DFT results

[sX-LDA] C4H5N3O2 [P1], pressurized to 8 GPa: theoretical band gap = 2.31 eV
[r²SCAN] ScAl6GaN8 [P3m1], +3.6% uniaxial strain along [0001]: strong-absorption onset (α = 10 μm⁻¹) = 4.164 eV, reflectivity at 589 nm = 14.76 %, refractive index at a wavelength of 589 nm = 2.248, extinction coefficient k at 589 nm = 0.000, refractive index at a wavelength of 193 nm = 2.705, extinction coefficient k at 193 nm = 0.746